Simulation summary

Within HSE06, V_Gd⁰ in orthorhombic GdInO₃ (cell size N_atoms = 40) (remark: doubtful: the run may have ended in a false, metastable or unconverged electronic or spin state) is found to have a total spin magnetic moment of the cell of 46 μB.